Computed values

β-gallium sesquioxide [#12], Li_Ga–Li_Ga, charge -1, spin 1/2, on the Ga site with 4 O at a mean 1.84 Å and the Ga site with 4 O at a mean 1.84 Å, about C2 symmetry, nucleus: Ga with 6 O at 1.92 to 2.11 Å, 4.46 Å from the atom with the most spin, mean of 2 alike
functional: PBEsol on HSE06 geometries
⁶⁹Ga quadrupolar coupling constant CQ: 12.9 MHz
spin-up minus spin-down electron count in the atom's Voronoi cell: 0.000 electrons